Calculated properties

* Pt3AuZn4(110) surface (P4/mmm, tetragonal), thickness t = 8.1 Å: r2SCAN mean nearest-neighbour distance 2.627 angstrom, distance between the top and bottom atomic planes of the slab 6.335 angstrom, minimum atomic pair distance r_min 2.554 angstrom
* Hf2SSe3 (P3m1), V substituting for Hf (next to 3 S and 3 Se), 1 in 8: r2SCAN+D3(BJ) (remark: doubtful: the moment doesn't fit the electron count, so bands are partly filled on this k-mesh) calculated energy gap between occupied and unoccupied states 0.000 eV
* bismuth orthovanadate (BiVO4) (Pbcn, orthorhombic), (010) face, thickness t = 5.9 Å: LDA electron affinity (EA) 5.1 eV
* Mg4Au3Bi (R-3m): PBEsol bulk modulus K 64 GPa
* Rb3BAs2(110) surface (C2/c, monoclinic), thickness t = 13.0 Å: HISS ionisation energy 3.1 eV
* Cu6SnO8 (Fm-3m, cubic): r2SCAN lattice parameter a 9.128 angstrom
* ordered Sr2Si0.5Ge0.5O4 (F222, orthorhombic): MACE-MPA-0 (machine-learned potential) cell volume per atom 16 Å³ per atom
* Gd2OS2 (P2_1/c, monoclinic): HSE06 largest atomic spin magnetic moment 6.937 μ_B
* WMn2Si(110) surface (Fm-3m, cubic), thickness t = 4.1 Å: r2SCAN+SOC total magnetic moment per atom 1.0 Bohr magnetons per atom
* Na2Li2NpO5(010) surface (Cm, monoclinic), thickness t = 4.5 Å: HSE06 total magnetic moment per atom 0.1 Bohr magnetons per atom
* LaAuO3(100) surface (P2_1/m, monoclinic), thickness t = 15.3 Å: r2SCAN surface energy per unit area 0.7 J m⁻²
* Ta2W3Mo2 (C2/m, monoclinic), neutral Mo-on-Ta antisite defect, 28 atoms per supercell, pure elements as reference: PBEsol ΔE_f 0.2 eV
* I (Cmcm), neutral I vacancy (site 2 of 2), 32-atom cell: HSE06+D3(BJ) calculated energy gap between occupied and unoccupied states 0.000 eV
* Y6Si2PTe3 (C2/m), neutral Te vacancy (site 2 of 2), 36-atom cell, from the pure elements: PET-OMat-S (machine-learned potential) ΔE_f 3.6 eV
* K3Ag2AuAs2 (C2/m, monoclinic): PET-OMat-S (machine-learned potential) cell volume per atom 29 Å³ per atom
* Ti3Ta2NbRu6 (P4mm, tetragonal), neutral Ta-site vacancy (next to 8 Ru, 4 Ta and 2 Ti), 24-atom supercell: TM DOS near E_F (about ±0.4 eV) 0.405 states/eV per atom
* AgPdAu2Sn16 (P2, monoclinic): r2SCAN mean bond length at the Pd site for 8-fold coordination 2.813 angstrom, mean bond length at the Ag site for 8-fold coordination 2.914 angstrom
* ordered Ga0.5Al0.5Bi (I-42d, tetragonal): PBEsol bulk modulus K 42 GPa
* Zr6CoSe2 (P31m, trigonal), neutral Co-on-Zr antisite defect (14-fold site), 27 atoms per supercell, pure elements as reference: GAM (remark: doubtful: it includes the strain energy of another functional's geometry) ΔE_f 1.2 eV
* ZrO2, (001) film, about 8 Å thick, with Se for the outermost O: PBE0@PBE calculated band-gap energy 2.6 eV
* monoclinic cesium trichlorostannate(001) surface, thickness t = 15.3 Å: PBEsol surface energy per unit area 0.1 J m⁻²
* Ni3In (Pm-3m), Be substituting for Ni, 1 in 24: r2SCAN ΔE_sub 0.0 eV
* BaIrIn2(001) surface (Cmcm, orthorhombic), thickness t = 16.1 Å: HSE03+SOC DOS near E_F (about ±0.2 eV) 0.447 states/eV per atom
* BaAuZn2Ga (I4mm), Hf substituting for Ba, 1 in 5: PBEsol volume change per atom -6.086 %
* Au2Ag7(10-10) surface (P-62m, hexagonal), thickness t = 6.9 Å: r2SCAN mean nearest-neighbour distance 2.805 angstrom, distance between the top and bottom atomic planes of the slab 4.769 angstrom, minimum atomic pair distance r_min 2.781 angstrom
* ordered PbSnSe0.5Te1.5(100) surface (C2/m, monoclinic), thickness t = 21.8 Å: r2SCAN calculated band-gap energy 0.5 eV
* Ge6Si3C (Cm, monoclinic): MVS DOS near E_F (about ±0.4 eV) 0.040 states/eV per atom
* Sn4Se4S (Cm): MS-B86bl (remark: doubtful: it includes the strain energy of another functional's geometry) ΔE_mix vs. I4/m Sn4S5 and I4/m Sn4Se5 1.720 meV atom⁻¹
* Sr2PdCu3Sn4 (P-4m2), neutral Cu vacancy (4-fold site), 30-atom cell, from the pure elements: r2SCAN ΔE_f 0.5 eV
* ordered Ta0.75Nb0.25W (I4mm, tetragonal): PBEsol+DMFT largest persistent d-electron local moment in the paramagnet 0.067 μ_B, maximum equal-time d-shell moment 1.714 μ_B, mass enhancement m*/m 1.013
* Ca2PtPd3Ga4 (C222, orthorhombic), substitutional Zn impurity at the Ga site (site 2 of 3), 1 of 12 replaced: optB88-vdW DOS near E_F (about ±0.4 eV) 0.441 states/eV per atom
* pyrite-type palladium pernitride, substitutional Y impurity at the Pd site, 1 of 8 replaced: r2SCAN lattice parameter a 5.061 angstrom, average distance from the dopant site to its 6 nearest neighbors 2.347 angstrom, volume change per atom 1.946 %